First-principles data

Task: estimate the PBEsol, for the best-conducting or the mean polarisation result for Nb2In7C (R-3m) (wavelength: 633, thickness: 10).
Answer: lowest plasmon energy (best-conducting or mean polarization) 12.77 eV

Task: estimate the r²SCAN result for monoclinic Ba2MgSi2O7.
Answer: net magnetization 0.00 μ_B/atom

Task: estimate the r²SCAN result for Na2MoO3(TeO3) (R3).
Answer: mean atomic volume 13.8 Å³ per atom

Q: What does r²SCAN+rVV10 give for KCd4As3 (P4/mmm)?
A: The formation enthalpy is -0.31 eV/atom.